The reaction O-H* + Ru(EtCp)(dmpd) → O-Ru(EtCp)* + Hdmpd (Ru(EtCp)(dmpd) = (2,4-dimethylpentadienyl)(ethylcyclopentadienyl)ruthenium) at a full inhibitor layer of (dimethylamino)trimethylsilane (bound by SiMe3(NMe2) + H* → SiC3H9* + C2H7N; 0.7 per nm²) on methylated a-SiO₂ (SiOCH model) with 2.8 Si-CH₃ and 1.4 OH per nm² (1.45 nm² supercell) was studied in HSE06-D3(BJ)//r²SCAN+rVV10 (remark: not checked against measurements; one patch of a glass that a learned potential made; the slab may have a lower form; the top may be a constrained point on the way into the layer), where its ETS relative to the separated reactants equals 1.07 eV and its ETS(inhibited) − ETS(uninhibited), each at its best site equals 0.74 eV.

The reaction MoCl5 → MoCl4* + Cl* at a full inhibitor layer of dichlorodimethylsilane (bound by SiMe2Cl2 + H* → SiC2H6Cl* + HCl; 3.6 per nm²), less one molecule per cell, on amorphous Al2O3 with 7.2 OH per nm² (1.11 nm² cell) was studied in r²SCAN+rVV10 (remark: not checked against measurements; one patch of a glass that a learned potential made; the slab has a lower form), where its ETS relative to the separated reactants equals 0.60 eV, its activation barrier from the adsorbed state equals 1.25 eV and its ETS(inhibited) − ETS(uninhibited), each at its best site equals 2.37 eV.

Within optB88-vdW//r²SCAN+rVV10, the reaction [C6H15O3Si]* + Hf(OtBu)4 → OtBu* + [C6H15O3Si]Hf(OtBu)3* (Hf(OtBu)4 = tetrakis(tert-butoxo)hafnium) at a full inhibitor layer of trimethoxy(propyl)silane (bound by Si(nPr)(OMe)3 → SiC6H15O3* + ½ H2; 1.9 per nm²), less one molecule per cell, on bare Ru(0001) (1.57 nm² cell) (remark: not checked against measurements; an unconfirmed saddle) is found to have an ETS relative to the separated reactants of 0.82 eV and an activation barrier from the adsorbed state of 2.35 eV.

The reaction N-H* + HfCp(NMe2)3 → N-Hf(C5H5)(NMe2)2* + HNMe2 (HfCp(NMe2)3 = (cyclopentadienyl)tris(dimethylamido)hafnium) at a full inhibitor layer of butyltrihydroxysilane (bound by Si(nBu)(OH)3 + NH2* → SiC4H11O3* + NH3; 3.4 per nm²), less one molecule per cell, on amorphous Si₃N₄ with surface densities of 4.3 NH₂ and 4.3 NH per nm² (1.16 nm² supercell) was studied in ωB97M-V//r²SCAN+rVV10 (remark: not checked against measurements; an unconfirmed saddle; its edge-sharing tetrahedra may be unusually reactive; one patch of a glass that a learned potential made; the reference layer relaxed to a lower form; the slab has a lower form), where its ETS relative to the separated reactants equals 0.87 eV, its activation barrier from the adsorbed state equals 2.09 eV and its ETS(inhibited) − ETS(uninhibited), each at its best site equals 1.41 eV.

Within r²SCAN+rVV10, the reaction Mo(cht)(CO)3 → C10H7MoO3* + H* (by C-H scission; Mo(cht)(CO)3 = tricarbonyl(cycloheptatriene)molybdenum) at a full inhibitor layer of aniline (bound by aniline → C6H6N* + ½ H2; 2.0 per nm²) on clean (110) facet of W (1.48 nm² supercell) (remark: not checked against measurements) is found to have an ETS relative to the separated reactants of -1.03 eV, an activation barrier from the adsorbed state of 0.17 eV, an ETS(inhibited) − ETS(uninhibited), each at its best site of 5.08 eV and an energy of the adsorbed products relative to the separated reactants of -1.73 eV.

Within optB88-vdW//r²SCAN+rVV10, the reaction BuSH → SBu* + H* (by S-H scission; BuSH = butanethiol) on a-HfO₂ with 6.7 F/nm² (1.19 nm² supercell) (remark: r2SCAN+rVV10 missed its lab check on barriers; one patch of a glass that a learned potential made; the slab has a lower form) is found to have an ETS relative to the separated reactants of -0.51 eV.

Within rev-vdW-DF2//r²SCAN+rVV10, the reaction RuCp2 → C10H9Ru* + H* (by C-H scission, with the H going to the surface's N; RuCp2 = bis(cyclopentadienyl)ruthenium) at a full inhibitor layer of acetylacetone (enol) (bound by Hacac → C5H7O2* + ½ H2; 3.4 per nm²), less one molecule per cell, on TiN (100), bare (1.78 nm² supercell) (remark: not checked against measurements) is found to have an ETS relative to the separated reactants of 2.05 eV, an activation barrier from the adsorbed state of 2.53 eV, an ETS(inhibited) − ETS(uninhibited), each at its best site of 1.63 eV and an energy of the adsorbed products relative to the separated reactants of 1.67 eV.